Compound & System & Method & Remark & Reaction Gibbs energy at 25 °C and 1 bar partial pressure of each gas [eV] & Reaction Gibbs energy at 400 °C and 1 bar partial pressure of each gas [eV] & Reaction Gibbs energy at 900 °C and 1 bar partial pressure of each gas [eV] \\
\hline
organosilicate glass (SiCOH) with CH2 as a quarter of its bridges (modelled as Si32C16O48H32) & reaction Si-O + H2S → Si-SH + H-O of one molecule with one Si-O bond, at one 1.64 Å bond picked for a low transition state, with the attacked Si bonded to 3 O and 1 C, and the leaving O to 2 Si at an angle of 135° to the bond & r2SCAN+rVV10 & this method missed its lab check on reaction energies; the glass is a bond-switching model & 1.28 & 1.88 & 2.62 \\
amorphous Al2SiO5 network & reaction Al-O + HCl → Al-Cl + H-O of one molecule with one Al-O bond, one bond chosen as representative, 1.91 Å long, coordination 6 O at the attacked Al and 3 Al at the leaving O, angles to the bond at that O 95° and 164° & r2SCAN+rVV10 & this method missed its lab check on reaction energies; a learned potential made the glass; other bonds change too; the search is unsure in glasses with a metal; the molecule falls apart with no barrier & 1.53 & 2.16 & 2.98 \\
amorphous GeSe network & reaction Ge-Ge + HCl → Ge-Cl + H-Ge of one molecule with one Ge-Ge bond, at one 2.52 Å bond picked as typical, with the attacked Ge bonded to 4 Ge, and the leaving Ge to 2 Se and 2 Ge at angles of 85°, 114° and 120° to the bond & r2SCAN+rVV10 & this method missed its lab check on reaction energies; a learned potential made the glass; other bonds change too & 1.78 & 2.36 & 3.10 \\
amorphous SnO2 network & reaction Sn-O + NH3 → Sn-NH2 + H-O of one molecule with one Sn-O bond, local geometry of one bond selected for a low transition state: length 2.01 Å, Sn–O–Sn angles involving it 132° and 138°, 6 O nearest neighbours at the attacked Sn, 3 Sn at the leaving O & r2SCAN+rVV10 & this method missed its lab check on reaction energies; a learned potential made the glass; other bonds change too; the search is unsure in glasses with a metal; the attacked bond doesn't fully break & 0.21 & 0.89 & 1.77 \\
amorphous ZnSnO3 network & reaction Sn-O + HF → Sn-F + H-O of one molecule with one Sn-O bond, attack at Sn in 6-fold O coordination, breaking a typical 2.08 Å bond to O, which has 2 Zn and 2 Sn nearest neighbors and bond angles of 100°, 102° and 129° with that bond & r2SCAN+rVV10 & this method missed its lab check on reaction energies; a learned potential made the glass; other bonds change too; the search is unsure in glasses with a metal; the molecule falls apart with no barrier; the attacked bond doesn't fully break; includes a lasting rearrangement of the glass & 0.19 & 0.76 & 1.50 \\
amorphous InGaZnO4 network & reaction Zn-O + CH3OH → Zn-OCH3 + H-O of one molecule with one Zn-O bond, for one 2.05 Å bond chosen for a low-energy transition state, attacked Zn bonded to 4 O, leaving O bonded to 2 Ga and 2 Zn at 99°, 113° and 126° to that bond & r2SCAN+rVV10 & this method missed its lab check on reaction energies; a learned potential made the glass; other bonds change too; the search is unsure in glasses with a metal; the molecule falls apart with no barrier & 1.25 & 2.01 & 2.99 \\
amorphous GeO2 network & reaction Ge-O + HBr → Ge-Br + H-O of one molecule with one Ge-O bond, one bond selected for low ETS, r = 1.74 Å, CN(attacked Ge) = 4 O, CN(leaving O) = 2 Ge, θ(Ge–O–Ge) = 131° & r2SCAN+rVV10 & this method missed its lab check on reaction energies; a learned potential made the glass; the attacked bond doesn't fully break & 0.19 & 0.76 & 1.51 \\
amorphous WO3 & reaction W-O + NH3 → W-NH2 + H-O of one molecule with one W-O bond, at one 1.69 Å bond picked as typical, with the attacked W bonded to 6 O, and the leaving O to 1 W & r2SCAN+rVV10 & this method missed its lab check on reaction energies; a learned potential made the glass; its cells are open ones, with large voids; the search is unsure in glasses with a metal; the attacked bond doesn't fully break & 0.64 & 1.25 & 2.02 \\
amorphous HfSiO4 network & reaction Si-O + CH3OH → Si-OCH3 + H-O of one molecule with one Si-O bond, local environment of one typical 1.66 Å bond: 4 O around the attacked Si, 1 Si and 2 Hf around the leaving O, whose remaining bonds make 100° and 101° with that bond & r2SCAN+rVV10 & this method missed its lab check on reaction energies; a learned potential made the glass; other bonds change too; the search is unsure in glasses with a metal & 1.37 & 2.08 & 2.97 \\
amorphous sp²-bonded BN & reaction B-N + HCl → B-Cl + H-N of one molecule with one B-N bond, at one 1.46 Å bond picked as typical, with the attacked B bonded to 3 N, and the leaving N to 3 B at angles of 121° and 129° to the bond & r2SCAN+rVV10 & this method missed its lab check on reaction energies; the glass is a bond-switching model; the molecule splits at another bond first & 0.71 & 1.31 & 2.09 \\
amorphous La2O3 network & reaction La-O + CH3OH → La-OCH3 + H-O of one molecule with one La-O bond, at one representative 2.48 Å La–O bond, attacked La coordinated by 7 O, leaving O by 4 La at 93°, 98° and 103° to that bond & r2SCAN+rVV10 & this method missed its lab check on reaction energies; a learned potential made the glass; other bonds change too; the search is unsure in glasses with a metal; the molecule falls apart with no barrier; the attacked bond doesn't fully break & 0.87 & 1.65 & 2.64 \\
low-k organosilicate glass (SiCOH) with a 1:1 CH3:Si ratio (Si22C22O33H66 supercell) & reaction Si-O + CH3OH → Si-OCH3 + H-O of one molecule with one Si-O bond, attack on Si bonded to 3 O and 1 C, cleaving one typical 1.63 Å bond to O that bridges 2 Si at 130° & r2SCAN+rVV10 & this method missed its lab check on reaction energies; the glass is a bond-switching model & 0.62 & 1.27 & 2.09 \\